Computed values

1. Pb3MgSe4 (No. 123): DFT (PBEsol) bulk modulus B 54 GPa
2. Cd5ZnTe4Se2 (No. 8): DFT (PBEsol) bulk modulus B 45 GPa
3. Cd3Hg2SSe4 (No. 160): SevenNet-l3i5 (machine-learned potential) bulk modulus B 46 GPa
4. SrZrSi2O7 (Cmcm): rigid-ion Morse (force field) bulk modulus B 123 GPa
5. NbCuAl (No. 129): DFT (PBEsol) bulk modulus B 139 GPa
6. LaTi2Al4 (No. 139): DFT (PBEsol) bulk modulus B 88 GPa
7. Ti2NbW3N6 (R3): PET-OMat-S (machine-learned potential) bulk modulus B 325 GPa
8. In2Ga2AlAs5 (R3m): PET-OMat-S (machine-learned potential) bulk modulus B 55 GPa
9. InNiSn (P4/nmm): DFT (PBEsol) bulk modulus B 88 GPa
10. Ca3Al (No. 221): DFT (PBEsol) bulk modulus B 27 GPa
11. potassium orthotungstate (No. 121): DFT (PBEsol) bulk modulus B 19 GPa
12. Tl3SeCl (No. 12): rVV10 bulk modulus B 22 GPa
13. Ti2In (P63/mmc): MACE-MPA-0 (machine-learned potential) bulk modulus B 116 GPa
14. Au2AgZn (No. 123): DFT (PBEsol) bulk modulus B 143 GPa
15. HfPbO4 (No. 65): r2SCAN meta-GGA bulk modulus B 185 GPa
16. Mg2CdI6 (No. 12): rVV10 bulk modulus B 20 GPa
17. LuAl (No. 221): DFT (PBEsol) bulk modulus B 73 GPa
18. ScZrRuCu (No. 99): MACE-MPA-0 (machine-learned potential) bulk modulus B 115 GPa
19. CuGaGe (No. 216): r2SCAN meta-GGA bulk modulus B 95 GPa
20. ordered Ge0.2Si0.8C (No. 82): PET-OMAD-S+D3(BJ) (machine-learned potential) bulk modulus B 213 GPa
21. HfPdCu (P4/nmm): HSE06 hybrid DFT bulk modulus B 148 GPa
22. Mg2LaTaO6 (No. 148): SevenNet-0 (machine-learned potential) bulk modulus B 144 GPa
23. VWGe4 (C2/m): PET-OMAD-S (machine-learned potential) bulk modulus B 162 GPa
24. Ti3Ta3Si4 (No. 38): DFT (PBEsol) bulk modulus B 189 GPa